First-principles data

| compound | system | theory | ²⁷Al quadrupolar coupling constant [MHz] | site spin magnetisation (Voronoi-cell integration) [electrons] |
|---|---|---|---|---|
| 2H-aluminium nitride | defect pair of Si replacing Al and the Al vacancy, charge 0, spin 1, about C1 symmetry, nucleus: Al with 4 N at 1.86 to 1.92 Å, 5.03 Å from the atom with the most spin | DD-PBE0 on HSE06 geometries | -3.78 | 0.000 |